{"compound": "β-Ga2O3", "space_group": "C2/m", "system": "Ca on Ga's site next to interstitial Ga, charge 0, on the Ga site with 6 O at 1.94 to 2.07 Å, atom: Ca with 6 O at 2.17 to 2.32 Å, part of the defect", "method": "r²SCAN ΔSCF", "remark": "such values missed their lab check, which had only other elements", "Ca 2p core-level binding energy shift relative to substitutional Ca on the Ga site in charge state -1 [eV]": 0.58, "initial-state component of the Ca 2p XPS chemical shift, referenced to calcium substituting for gallium in the -1 charge state [eV]": 0.58, "Ca 2p XPS shift due to final-state effects (referenced to calcium substituting for gallium in the -1 charge state) [eV]": 0.00}